Simulation summary

compound & system & functional & result \\
\hline
gaseous InMe(OH)2⁺ & doublet, cation of: dihydroxo(methyl)indium & ωB97X-D3(BJ) & In-C distance 2.085 Å; In-O distance (center to ligand) 2.048 Å; C-In-O angle 147 degrees; O-In-O angle 66 degrees \\
gaseous In(C5Me5) & - & PBE0-D3(BJ) & In-C distance (centre to ligand) 2.586 Å; intrinsic atomic orbital charge on the central In 0.34 e; Bader charge on the central In 0.50 e \\
gaseous InMe(SH)⁻ & singlet, anion of: methyl(sulfanyl)indium & ωB97X-D3(BJ) & In-C distance 2.270 Å; In-S distance 2.579 Å; C-In-S angle 91 degrees \\
In(CH3)3···HCOOH precursor complex on the gas-phase protolysis pathway to In(HCOO)(CH3)2 + CH4 & singlet & ωB97X-D3(BJ) & In-C distance (bond that the reaction breaks) 2.20 Å; In-C Mayer bond order (bond that the reaction breaks) 0.91; H-O distance (bond that the reaction breaks) 0.99 Å; H-O Mayer bond order (bond that the reaction breaks) 0.90; In-O distance (bond that the reaction forms) 2.43 Å; In-O Mayer bond order (bond that the reaction forms) 0.19 \\
gaseous [InMe2(NEtMe)]2 & - & PBE0-D3(BJ) & In-C distance (centre to ligand) 2.162 Å; In-N distance (centre to ligand) 2.245 Å; intrinsic atomic orbital charge on the central In 0.93 e; Bader charge on the central In 1.38 e; distance between the two central atoms 3.260 Å \\
the gas-phase ligand exchange InCp + Al(CH3)3 → In(CH3) + Al(CH3)2Cp & - & ωB97X-D3(BJ) & In-C distance (new bond in the first product) 2.22 Å; In-C Mayer bond order (new bond in the first product) 0.96; Hirshfeld charge on the In in the first product 0.27 e; Al-C distance (new bond in the second product) 2.26 Å; Al-C Mayer bond order (new bond in the second product) 1.88; Hirshfeld charge on the Al in the second product 0.50 e \\
gaseous InMe2I & name: iododimethylindium & ωB97X-D3(BJ) & In-C distance (center to ligand) 2.131 Å; In-I distance 2.655 Å; C-In-C angle 136 degrees; C-In-I angle 112 degrees \\
homogeneous gas reaction in which In(CH3)3 and Al(C2H5)3 swap ligands to yield In(C2H5)(CH3)2 and Al(C2H5)2(CH3) & - & ωB97X-D3(BJ) & In-C distance (reacting bond in the first reactant) 2.15 Å; In-C Mayer bond order (reacting bond in the first reactant) 1.03; Hirshfeld charge on the In in the first reactant 0.60 e; Al-C distance (reacting bond in the second reactant) 1.96 Å; Al-C Mayer bond order (reacting bond in the second reactant) 1.03; Hirshfeld charge on the Al in the second reactant 0.57 e \\
gaseous InMe(SMe)⁻ & singlet, anion of: (methanethiolato)(methyl)indium & ωB97X-D3(BJ) & In-C distance (center to ligand) 2.271 Å; In-S distance 2.548 Å; C-In-S angle 92 degrees \\
gaseous InMe(SH)⁺ & singlet, cation of: methyl(sulfanyl)indium & ωB97X-D3(BJ) & In-C distance 2.084 Å; In-S distance 2.286 Å; C-In-S angle 178 degrees \\
gaseous InMe(NHMe)⁻ & singlet, anion of: methyl(methylamido)indium & ωB97X-D3(BJ) & In-C distance (center to ligand) 2.289 Å; In-N distance 2.138 Å; C-In-N angle 92 degrees \\
gaseous InMe(vinyl)⁻ & singlet, anion of: methyl(vinyl)indium & ωB97X-D3(BJ) & In-C distance (center to ligand) 2.286 Å; C-In-C angle 93 degrees \\
gaseous InMe3(NCMe) & name: (acetonitrile)trimethylindium & ωB97X-D3(BJ) & In-C distance (center to ligand) 2.163 Å; In-N distance 2.473 Å; C-In-C angle 119 degrees; C-In-N angle 95 degrees \\
gaseous InMe2(SMe) & - & PBE0-D3(BJ) & In-C distance (centre to ligand) 2.151 Å; In-S distance (centre to ligand) 2.401 Å; intrinsic atomic orbital charge on the central In 0.88 e; Bader charge on the central In 1.23 e \\
gas-phase silyl group transfer between In(CH3)3 and Si2H6 producing In(SiH3)(CH3)2 and SiH3CH3 & - & ωB97X-D3(BJ) & In-C distance (reacting bond in the first reactant) 2.15 Å; In-C Mayer bond order (reacting bond in the first reactant) 1.03; Hirshfeld charge on the In in the first reactant 0.60 e; Si-Si distance (reacting bond in the second reactant) 2.33 Å; Si-Si Mayer bond order (reacting bond in the second reactant) 0.95; Hirshfeld charge on the Si at the reaction site in the second reactant 0.2 e \\
gaseous InMe2(PH3)⁺ & singlet, cation of: dimethyl(phosphine)indium & ωB97X-D3(BJ) & In-C distance (center to ligand) 2.097 Å; In-P distance 2.741 Å; C-In-C angle 157 degrees; C-In-P angle 101 degrees \\
gaseous InMe2(NH3) & name: amminedimethylindium & ωB97X-D3(BJ) & In-C distance (center to ligand) 2.188 Å; In-N distance 2.463 Å; C-In-C angle 118 degrees; C-In-N angle 93 degrees \\
gas-phase silyl group transfer between In(CH3)3 and SiHCl3 producing In(SiCl3)(CH3)2 and CH4 & - & ωB97X-D3(BJ) & In-C distance (reacting bond in the first reactant) 2.15 Å; In-C Mayer bond order (reacting bond in the first reactant) 1.03; Hirshfeld charge on the In in the first reactant 0.60 e; H-Si distance (reacting bond in the second reactant) 1.47 Å; H-Si Mayer bond order (reacting bond in the second reactant) 0.94 \\
gaseous InMe3(thf) & thf: tetrahydrofuran & PBE0-D3(BJ) & In-C distance (centre to ligand) 2.171 Å; In-O distance (centre to ligand) 2.424 Å; intrinsic atomic orbital charge on the central In 0.95 e; Bader charge on the central In 1.30 e \\
gaseous InMe3(SMe2) & name: (dimethyl sulfide)trimethylindium & ωB97X-D3(BJ) & In-C distance (center to ligand) 2.167 Å; In-S distance 2.718 Å; smallest C-In-C angle 118 degrees; largest C-In-C angle 121 degrees; smallest C-In-S angle 95 degrees; largest C-In-S angle 97 degrees \\
gaseous InEt2Cl⁻ & doublet, anion of: chlorodiethylindium & ωB97X-D3(BJ) & In-C distance (center to ligand) 2.216 Å; In-Cl distance 2.516 Å; C-In-C angle 113 degrees; smallest C-In-Cl angle 100 degrees; largest C-In-Cl angle 101 degrees \\
the gas-phase ligand exchange InF3 + Al(C2H5)3 → In(C2H5)F2 + Al(C2H5)2F & - & ωB97X-D3(BJ) & In-C distance (new bond in the first product) 2.12 Å; In-C Mayer bond order (new bond in the first product) 1.04; Hirshfeld charge on the In in the first product 0.78 e; Al-F distance (new bond in the second product) 1.67 Å; Al-F Mayer bond order (new bond in the second product) 1.06; Hirshfeld charge on the Al in the second product 0.63 e \\
gaseous InMe(PH3) & name: methyl(phosphine)indium & ωB97X-D3(BJ) & In-C distance 2.253 Å; In-P distance 3.210 Å; C-In-P angle 73 degrees \\
gaseous InMeBr & name: bromo(methyl)indium & ωB97X-D3(BJ) & In-C distance 2.191 Å; In-Br distance 2.498 Å; Br-In-C angle 113 degrees \\